[PBEsol] Li4CdN2 (#12) (remark: doubtful: it relaxed to a cell whose proportions differ from the given one's by over 8%): effective mass of electrons = 0.62 m_0
[TASK] MgZn3Se2Te2 (#156): effective mass of electrons = 0.20 m_0
[optPBE-vdW] Mg2CdZnO4 (#156), +2.4% equibiaxial strain in (0001): effective mass of electrons = 0.26 m_0
[r2SCAN+D3(BJ)] C6Al2Cl10N2S4 (#2), ε_[001] = -2%, uniaxial (remark: doubtful): effective mass of electrons = 2.06 m_0